Crystal & Theory & Remark & Result \\
\hline
rhombohedral KLaO2(10-14)/rhombohedral RbNdO2(10-14) & r2SCAN+rVV10 with HSE06 band edges & 4f levels left out & valence band offset ΔEv (positive if lower in RbNdO2) -0.0315 eV; conduction band offset ΔEc (positive if lower in RbNdO2) 0.309 eV \\
cubic GaSb(110)/monoclinic As2Se3(010) & r2SCAN+rVV10 with HSE06 band edges & - & valence band offset ΔEv (positive if lower in As2Se3) 1.17 eV; conduction band offset ΔEc (positive if lower in As2Se3) -0.184 eV \\